formula	symmetry	functional	result
Ti7ZrC2N2	Imm2	PET-MAD-S 1.6 (machine-learned potential)	Voigt–Reuss–Hill shear modulus 87.29 GPa; aggregate Young's modulus Y (VRH) 226.8 GPa; highest Γ-point phonon frequency of the simulation cell 653.1 cm^-1; mixing energy relative to Zr4CN and Ti4CN in the Cmmm structure 24.51 meV atom⁻¹; Poisson's ratio from the Hill-averaged bulk and shear moduli 0.299; polycrystalline longitudinal sound velocity 7.782 km s⁻¹
AlAsSe3	C2/m	MACE-MPA-0+D3(BJ) (machine-learned potential)	Voigt–Reuss–Hill shear modulus 10.17 GPa; aggregate Young's modulus Y (VRH) 26.69 GPa; Poisson's ratio from the Hill-averaged bulk and shear moduli 0.312